Calculated properties

## β-Si3N4(0001) with 6.0 NH2 and 6.0 NH per nm², reaction N-H* + N-SiHCl2* → (N)2SiHCl* + HCl (later ligand exchange; following N-H* + SiHCl3 → N-SiHCl2* + HCl; the grafted Si is bonded to one NH of the surface), 1.50 nm² cell
r2SCAN+rVV10 results
remark: the saddle covers only a later part of the step
transition-state interatomic distance of the Si–N bond made in the reaction: 1.99 Å
TS bond length of the N–H bond that is cleaved: 1.39 Å
TS bond length of the Si–Cl bond that is cleaved: 3.89 Å
lower-bound estimate of the transition structure's imaginary frequency: 1085 cm-1

## bare (110) face of molybdenum, reaction SiMe2(nOct)(NMe2) → SiMe2(nOct)* + NMe2* (SiMe2(nOct)(NMe2) = (dimethylamino)dimethyl(octyl)silane), 1.54 nm² surface unit cell
r2SCAN+rVV10 results
remark: crowded by its periodic images
d_TS(Si–N) of the bond cleaved in the reaction: 2.17 Å
minimum possible magnitude of the transition state's imaginary frequency: 93 cm-1